Computed values

According to RPBE//r2SCAN+rVV10, the etch step (*O)3SiCl + HF(g) + H2O(g) → (*O)2SiClF + *OH + H2O(g) (HF breaking the Si-O back bond, with H2O as the proton's relay) on (101) face of low cristobalite (SiO2) bearing 4.9 Cl atoms per nm² (1.63 nm² surface cell) (remark: not checked against measurements) has a co-adsorption energy of the two reactant molecules (negative if bound) of -0.10 eV, a relative energy of the separated products (separated reactants = 0) of 1.18 eV and an overall reaction energy at the best site identified (reactants and products both separated) of 0.08 eV.
According to optB88-vdW//rev-vdW-DF2, Al(CH3)3/Ru(0001) with 2.5 acac nm⁻² preadsorbed (1.59 nm² cell, acac: acetylacetonate) (remark: the same calculation in rev-vdW-DF2 missed its lab check on clean surfaces; an adsorbed state may be short-lived; the clean surface's cell may differ in width; it binds differently on the clean surface) has an adsorption energy difference from the bare surface (positive if weaker) of 0.28 eV.
According to rev-vdW-DF2, OH on the (111) surface of iridium precovered with 7.8 chlorine atoms per nm² (surface cell area 1.03 nm²) (remark: the layer rearranges into a higher form than its reference, and a lower one may exist; the search may have missed a lower arrangement of the layer) has a nearest-neighbour O_ads–Ir_surf distance of 1.93 angstrom and a r(O–H) within the adsorbate of 0.99 angstrom.
At the LAK on r2SCAN geometries level, an O atom (bonded to 2 Ga and 2 Zn at 1.82 to 2.24 Å) in amorphous GaZnO_x (Ga/Zn = 5/1) (no defects, quench #4) (remark: such values missed their lab check; a learned potential made the glass) shows a ¹⁷O quadrupolar coupling constant C_Q of 2.57 MHz.
At the PBE0-D3(BJ)/SMD//B3LYP-D4 level, the aqueous reaction of water with the SiGe model cluster GeH2F-SiH3 that breaks the Ge–Si bond (direct reaction in pure water with 3 more waters included explicitly, no intermediate adduct) (remark: this method missed its lab check; the change with temperature is unreliable; ωB97M-V's barriers for Ge and SiGe are far above those from measured etch rates) shows a log10 of the per-bond transition state theory rate in s⁻¹ at 80 °C in pure H2O of -11.5 and a log10 of the per-bond transition state theory rate in s⁻¹ at 160 °C in pure H2O of -8.4.
According to DFT-r2SCAN, an O atom (bonded to 2 In and 2 Zn; 4.00 Å from the defect) at interstitial H (charge -1; as a hydroxyl; nearest metals In at 2.6 Å, In at 2.8 Å, In at 2.8 Å, In at 2.8 Å and In at 3.2 Å) in amorphous InZnO_x (In/Zn = 2/1) (remark: not checked against measurements; a learned potential made the glass; it may ionize in a larger cell; metals trap two of the electrons, and in HSE06 such forms are almost never as stable as charge +1; includes a lasting rearrangement of the glass; without the cell's charged background, about 0.2 eV higher per unit of positive charge; with the core hole its sign may differ) has an initial-state oxygen 1s core-electron binding energy minus its mean value in the film without defects of 0.18 eV and an initial-state O 1s core-level shift (CLS) from the same atom's binding energy in the pristine structure of 0.02 eV.
According to HSE06 on r2SCAN+rVV10 geometries, charge-compensated Al/Gd co-doped polar orthorhombic HfO2 (Pca2_1) with Al on 6.25% and Gd on 6.25% of cation sites and vacancies on 3.12% of O sites (stress-free, one Hf28Al2Gd2O62 SQS, homogeneous ferroelectric reversal, oxygen shifting across the cation planes via the Pbcm phase) (remark: not checked against measurements; the polar phase is strongly distorted) has a barrier height for polarization switching of 189.0 meV per formula unit.
According to PBEsol ΔSCF on r2SCAN+rVV10 geometries, a Sn atom (in C8H25N4Sn; bonded to 4 N, and to 2 O of the surface) of reacted Sn(NMe2)4 (turned into C8H25N4Sn (with H from the slab, on Hf and O)) on hydroxylated monoclinic HfO2(001), with 7.6 bridging OH per nm² (coverage 0.95 per nm²) (remark: its lab check passed, but had no case like this; its calibration, in a metal, may not carry over; other products may be lower) has a Sn 3d5/2 binding energy (referenced to the vacuum level of the adsorbate-free surface, calibrated to one measured line) of 491.36 eV.
At the DFT-PBEsol level, C diffusion along the Cu(111)/Ti(0001) coincidence interface (4:3 coincidence cell, rotation angle 30°, Ti strained by -0.6% and -0.6%) (remark: the same calculation in r2SCAN missed its lab check; an idealized interface; the defect probably lies lower away from the interface) shows a diffusion barrier of interstitial C along [-101] of 0.25 eV and a diffusion barrier of interstitial C along [1-21] of 0.25 eV.
At the r2SCAN+rVV10 level, a wurtzite Ga0.67Sc0.33N(0001) film sandwiched between Hf-terminated HfN(111) electrodes under short-circuit conditions (t = 8 cation layers, cation-ordered alloy (minority species in zigzag chains), HfN (B1) strained to lattice-match the film, monodomain state) (remark: this method missed its lab check; an interface reacted; sensitive to the k-mesh; includes any change in the interface's bonding) shows an n-type Schottky barrier for P away from the electrode relative to P toward it of 0.29 eV and an eff. screening length of 0.011 angstrom.
At the r2SCAN + Kubo-Greenwood on PBEsol geometries level, antisite disorder in CaSi2 (R-3m) (long-range order parameter 0.75, where 1 is ordered and 0 random, atoms at rest, averaged over directions) (remark: not checked against measurements; over 15% unsure, as the sampled cells differ; the true value may be far higher, owing to localization; functionals differ widely on it; the lattice partly rebuilt itself on relaxing) shows a residual (zero-temperature) resistivity of 775 μΩ·cm.
At the rev-vdW-DF2 level, the band of the bend of OH bonded to Al (mixed with the Al-O stretch of OH bonded to Al; motion of the slab's own bonds; the higher in wavenumber of 2 such; one mode per cell) at the reacting site before the step O-H* + HfCl4 → O-HfCl3* + HCl on amorphous Al2O3 with 7.2 OH per nm² (1.1 nm² cell) (remark: not checked against measurements; one small patch, and a learned potential made the glass; other bonds also changed, which the equation doesn't show) shows a per-cell infrared absorption intensity for light polarized normal to the surface of 9.3 km/mol.